First-principles data

According to strained cells' levels (r²SCAN, without spin-orbit coupling), Ba3Sb2P (P-62m) has an electrons' deformation potential of 2.8 eV. At the strained cells' levels (r²SCAN, without spin-orbit coupling) level, Cu$_{2}$MgSiSe$_{2}$S$_{2}$ (#31) (temperature: 600, bands: hse06, carriers: electrons, doping: 19) shows an electrons' deformation potential of 5.8 eV. At the strained cells' levels (r²SCAN, without spin-orbit coupling) level, chalcopyrite magnesium silicon arsenide shows an electrons' deformation potential of 2.7 eV. According to strained cells' levels (r²SCAN, without spin-orbit coupling), BaGa2SiSe6 (P1) has an electrons' deformation potential of 2.1 eV. According to strained cells' levels (r²SCAN, without spin-orbit coupling), Cu2MgSnTe4 (I-42m) has an electrons' deformation potential of 3.4 eV. According to strained cells' levels (r²SCAN, without spin-orbit coupling), CdBeSe2 (I-42d) (temperature: 600, bands: hse06, carriers: electrons, doping: 19) has an electrons' deformation potential of 4.9 eV. According to strained cells' levels (r²SCAN, without spin-orbit coupling), AgCd$_{2}$AlS$_{4}$ (#31) (temperature: 600, bands: hse06, carriers: electrons, doping: 19) has an electrons' deformation potential of 4.4 eV. According to strained cells' levels (r²SCAN, without spin-orbit coupling), LaGaSe$_{2}$ (#6) has an electrons' deformation potential of 2.1 eV. At the strained cells' levels (r²SCAN, without spin-orbit coupling) level, Hf3Ni3Sb4 (I-43d) shows an electrons' deformation potential of 0.9 eV. At the strained cells' levels (r²SCAN, without spin-orbit coupling) level, calcium metavanadate (#60) shows an electrons' deformation potential of 1.0 eV. According to strained cells' levels (r²SCAN, without spin-orbit coupling), ε-silver vanadium oxide has an electrons' deformation potential of 2.2 eV. According to strained cells' levels (r²SCAN, without spin-orbit coupling), chalcopyrite CdSnP2 (I-42d) has an electrons' deformation potential of 6.4 eV. At the strained cells' levels (r²SCAN, without spin-orbit coupling) level, MgBeSn$_{2}$P$_{4}$ (#82) shows an electrons' deformation potential of 1.7 eV. At the strained cells' levels (r²SCAN, without spin-orbit coupling) level, MgHgCd$_{2}$Te$_{4}$ (#121) shows an electrons' deformation potential of 4.8 eV. According to strained cells' levels (r²SCAN, without spin-orbit coupling), GaNaTe2 (#140) has an electrons' deformation potential of 1.5 eV. At the strained cells' levels (r²SCAN, without spin-orbit coupling) level, Mg$_{2}$GeSiN$_{4}$ (#31) shows an electrons' deformation potential of 5.1 eV. At the strained cells' levels (r²SCAN, without spin-orbit coupling) level, Ag$_{2}$HgGeSe$_{2}$S$_{2}$ (#5) shows an electrons' deformation potential of 5.6 eV. According to strained cells' levels (r²SCAN, without spin-orbit coupling), La$_{3}$AgSnSe$_{7}$ (#173) has an electrons' deformation potential of 1.6 eV. At the strained cells' levels (r²SCAN, without spin-orbit coupling) level, chalcopyrite copper thiogallate (temperature: 600, bands: hse06, carriers: electrons, doping: 19) shows an electrons' deformation potential of 7.3 eV. According to strained cells' levels (r²SCAN, without spin-orbit coupling), pseudowollastonite-type strontium metagermanate (#15) has an electrons' deformation potential of 0.7 eV. At the strained cells' levels (r²SCAN, without spin-orbit coupling) level, MgGeAs2 (I-42d) shows an electrons' deformation potential of 5.7 eV. According to strained cells' levels (r²SCAN, without spin-orbit coupling), Cd$_{2}$OS (#122) has an electrons' deformation potential of 2.6 eV. At the strained cells' levels (r²SCAN, without spin-orbit coupling) level, chalcopyrite CdSiAs2 (I-42d) shows an electrons' deformation potential of 4.9 eV. According to strained cells' levels (r²SCAN, without spin-orbit coupling), Ag2ZnSnTe4 (I-4) has an electrons' deformation potential of 4.8 eV.